{"compound": "cubic ordered Mg₀.₂₅Zn₀.₇₅Te(211)", "space_group": "P-43m, #215", "method": "r2SCAN+rVV10", "surface energy [J/m²]": 0.6}
{"compound": "orthorhombic barium cadmium selenide (Ba₂CdSe₃)", "space_group": "Pnma, #62", "system": "Cd vacancy defect", "method": "the study of a defect (r2SCAN+rVV10, against HSE06's band edges)", "defect's formation energy in mid-gap, under the growth that favours it [eV]": 0.60}
{"compound": "monoclinic Y₁₅CrO₁₆(O₂)₈(010)", "space_group": "Cm, #8", "method": "DFT (r2SCAN)", "surface energy [J/m²]": 1.3}
{"compound": "β-WB", "space_group": "Cmcm", "system": "(111) surface", "method": "RPBE", "adsorption energy of O by RPBE [eV]": -0.60, "adsorption energy of C by RPBE [eV]": 1.97, "adsorption energy of C less that of O by RPBE [eV]": 2.57}
{"compound": "Ta2V3Mn", "space_group": "R-3m", "method": "DFT (r2SCAN)", "volume [Å³ per atom]": 14}
{"compound": "monoclinic magnesium iridium oxide (MgIrO₄)", "space_group": "P2₁/c, #14", "method": "DFT (PBEsol)", "bulk modulus [GPa]": 167}
{"compound": "rhombohedral thallium barium telluride (Tl₂BaTe₂)", "space_group": "R-3m, #166", "method": "the study of doping limits (r2SCAN, against HSE06's band edges)", "n-type doping limit below the conduction-band bottom [eV]": 1.09, "p-type doping limit above the valence-band top [eV]": -0.46}
{"compound": "monoclinic Cu₂B₂Se₃S", "space_group": "C2, #5", "method": "DFT (r2SCAN)", "magnetic moment [μB per atom]": 0.0}
{"compound": "hexagonal titanium arsenide (TiAs)", "space_group": "P6₃/mmc, #194", "method": "DFT (r2SCAN)", "shear modulus [GPa]": 79, "Young's modulus [GPa]": 197}
{"compound": "hexagonal KV₃Si₂O₉", "space_group": "P6₃/mmc, #194", "method": "r2SCAN+U", "volume [Å³ per atom]": 13}
{"compound": "Zr2Fe3Si", "space_group": "P63/mmc", "system": "(11-23) surface", "method": "DFT (r2SCAN)", "surface energy [J/m²]": 2.4}
{"compound": "MgMo2O4", "space_group": "Fd-3m", "method": "r2SCAN+U", "free energy of adsorbed OH [eV]": -1.56, "overpotential of oxygen evolution [V]": 2.21, "free energy of the step from OH to O [eV]": 0.05, "distance from 1.6 eV of the free energy of the step from OH to O [eV]": 1.55}
{"compound": "IrTe7Se32", "space_group": "P1", "method": "hybrid DFT (HSE06)", "calculated band gap [eV]": 0.4}
{"compound": "PbGa2O5", "space_group": "Cmcm", "method": "a calculation of effective masses (r2SCAN on HSE06's structure, without spin-orbit coupling)", "density-of-states mass of the electrons [mₑ]": 0.23, "density-of-states mass of the holes [mₑ]": 5.62, "mean hole mass [mₑ]": 1.56, "electrons' least distance to the next band, among the states near their edge [eV]": 1.73, "electron mass in the lightest direction [mₑ]": 0.19, "electron mass in the heaviest direction [mₑ]": 0.27}
{"compound": "trigonal intermetallic Pr₂CuGa₃", "space_group": "P3m1, #156", "method": "DFT (PBEsol)", "density [g/cm³]": 7.20, "energy above competing phases [meV/atom]": 22, "states at Fermi level [per eV per atom]": 0.46}
{"compound": "antiperovskite Ti₃AlN", "method": "DFT (r2SCAN)", "shear modulus [GPa]": 28, "Young's modulus [GPa]": 81}